Calculated properties

Pt2Se8SnTi [P3m1], antimony-for-tin substitution (SbSn), 1 in every 4 substituted by OFR2 => density of states within about 0.4 eV of the Fermi level 0.255 states/eV per atom
La4Al2O [I4/mmm] by HISS => density of states within about 0.4 eV of the Fermi level 0.568 states/eV per atom
Sc2YZn [P4/mmm] by HSE12 => density of states within about 0.4 eV of the Fermi level 0.709 states/eV per atom
AgPd6Sb [P4/mmm], neutral antimony-on-silver antisite defect (SbAg), 32-site supercell by DFT-r2SCAN => density of states within about 0.4 eV of the Fermi level 0.641 states/eV per atom
Pt7Ag5 [P2/m], Pd substituting for Ag (next to 5 Ag and 7 Pt), 1 in 10 by DFT-r2SCAN => density of states within about 0.4 eV of the Fermi level 0.821 states/eV per atom
Y4Zn3Sn [R-3m], Cd substituting for Sn, 25% Cd by DFT-HSE06 => density of states within about 0.4 eV of the Fermi level 0.548 states/eV per atom
B2C2Y [I4/mcm], strontium-for-yttrium substitution (SrY), 1 in every 8 substituted by WC => density of states within about 0.4 eV of the Fermi level 0.166 states/eV per atom
Ca3Ga9Pt2 [C2/m], neutral calcium-on-platinum antisite defect (CaPt), 28-site supercell by r²SCAN+SOC => density of states within about 0.4 eV of the Fermi level 0.249 states/eV per atom
GaHfTiZn [I-4m2], neutral hafnium-site vacancy (VHf), 32-site supercell by WC => density of states within about 0.4 eV of the Fermi level 0.800 states/eV per atom
AsLaPt [P63/mmc] by DFT-HSE06 => density of states within about 0.4 eV of the Fermi level 0.231 states/eV per atom
B2 InY, neutral carbon in an interstitial position (C_i), 32-site supercell by DFT-HSE06 => density of states within about 0.4 eV of the Fermi level 0.422 states/eV per atom
CuSiY [P-6m2], neutral silicon-site vacancy (VSi), 36-site supercell by DFT-HSE06 => density of states within about 0.4 eV of the Fermi level 0.436 states/eV per atom